Compound, Space group, Theory, Remark, Result
K4Na4SOSe2, I4mm, DFT-r2SCAN, doubtful, hole effective mass (harmonic mean over directions) 2.023 mₑ
triclinic InNa2AsIBr5, "P1, no. 1", DFT-PBEsol, -, hole effective mass (harmonic mean over directions) 0.247 mₑ; G_H 6.27 GPa; VRH-averaged elastic modulus E 16.86 GPa; ν_VRH 0.344; longitudinal sound speed in the polycrystalline material 2.584 km s⁻¹